DFT results

Compound	Space group	Case	Theory	Remark	Electron affinity χ [eV]	expt.
tetradymite-type Sb2SeTe2	R-3m	sheet, 1 layer	PBE+D3(BJ)	-	4.2	-
YScN$_2$	C2/m, No. 12	(010) slab, film 8.3 angstroms in thickness	DFT (PBE)	-	2.6	-
SiGe	P-6m2	(0001) surface, 12.9 Å film, hydrogen-capped	SCAN	-	3.7	-
GaAl$_5$N$_6$	P31m, No. 157	(10$\bar{1}$0) slab, film 9.4 angstroms in thickness	DFT (PBE)	-	3.1	-
Mg$_2$ZnO$_3$	-	film with its surfaces parallel to the (10$\bar{1}$0) planes, ~10 Å thick ({211} of the parent cubic lattice), outermost Mg replaced by Ca	DFT (PBEsol)	-	2.3	-
Nb$_2$HfO$_6$	P4$_2$/mnm, No. 136	(001) slab, film 17.9 angstroms in thickness	DFT (PBEsol)	doubtful: the cells may differ in a second way, such as a distortion that only some of them made, so their differences needn't come from the stated change	3.7	-
GeTiO4	Cmmm	(100) surface, 9.6 Å film	DFT-LDA	-	6.9	-
wurtzite boron nitride	-	(10$\bar{1}$0) slab, film 13.3 angstroms in thickness	RPBE	-	2.5	BN (cubic, F-43m): electron affinity -0.3 eV
titanium orthosilicate	C2/m, No. 12	(100) slab, film 13.3 angstroms in thickness	DFT (PBE)	-	4.4	-
pyrite-type magnesium ditelluride	Pa$\bar{3}$, No. 205	(111) slab, film 12.3 angstroms in thickness	revPBE+D3(BJ)	-	4.8	-
Ga$_2$AlP$_3$	P3m1, No. 156	(11$\bar{2}$0) slab, film 7.7 angstroms in thickness	PBE+D3	-	4.1	-
zirconium orthogermanate	Cmmm, No. 65	(010) slab, film 6.8 angstroms in thickness	r2SCAN meta-GGA	-	5.4	-